{"compound": "Ta4V2N3", "space_group": "C2/m", "method": "r2SCAN meta-GGA", "mean distance from Ta to its 3 nearest neighbours [Å]": 2.132, "mean distance from V to its 3 nearest neighbours [Å]": 2.050}